Ta2NbVO10 (Pm)
functional: HSE06
remark: doubtful: it includes the strain energy of another functional's geometry
mixing energy relative to TaNbO5 and TaVO5 in the P2/m structure: 0.964 meV per atom